- rhombohedral AgBiO₂ (space group R3̄m): r²SCAN theoretical minimum vertical band gap 2.342 eV
- rhombohedral Cd₇SeTe₆ (space group R3̄m): LDA volume 25.9 Å³/atom
- monoclinic Sr₃Ge₂As₄ (space group P2₁/c), -2% (001) biaxial strain: PBEsol longest Sr bond length in the first coordination shell 3.583 Å, strain perpendicular to the (001) plane 1.684 %
- rhombohedral AuNi₃ (space group R3̄m), applied [11̄00]–[112̄0] shear of +1.5%: LDA net magnetic moment μ 0.43 μ_B/atom [expt.: unstrained Ni0.75Au0.25 (alloy, Fm-3m): saturation moment per atom = 0.32 μB (quenched solid solution, from saturation magnetisation extrapolated to 0 K)]
- tetragonal TaScBa₂O₆ (space group P4/mmm): SevenNet-l3i5 (machine-learned potential) elastic stiffness constant C44 82.81 GPa
- Mg2NbO4 (space group Imma): MACE-MPA-0 (machine-learned potential) (remark: without LO-TO splitting) highest optical phonon frequency at Γ 628 1/cm
- Ti2CN (space group R-3m), +1.5% uniaxial strain along [1-100]: PBE DOS within ~0.2 eV of EF 0.342 states/eV per atom, average Fermi velocity 5.819 10⁵ m/s, strain energy Es 2.866 meV/atom, uniaxial stress σ (positive in tension) 6.695 GPa
- orthorhombic Sn (space group Imma), -3% (001) biaxial strain: PBEsol DOS within ~0.2 eV of EF 0.430 states/eV per atom, average Fermi velocity 13.09 10⁵ m/s, ⟨σ∥⟩ (tension positive) -4.141 GPa
- YNiBi (space group F-43m), on the lattice of YPtBi: PBE net magnetic moment μ 0.00 μ_B/atom
- Li3AlGa2S6, sheet: PET-OMat-S (machine-learned potential) average two-dimensional elastic modulus E2D 42.12 N/m
- tetragonal PbSi₂Ge₃ (space group I4̄m2), in the SnSi₂Ge₃ lattice: PBEsol (remark: without LO-TO splitting) highest optical phonon frequency at Γ 385 1/cm
- tetragonal Al₃PAs₂ (space group I4̄m2), ε = +3.6% along [001], all other strain components zero: GW (G0W0 from PBE) theoretical minimum vertical band gap 2.620 eV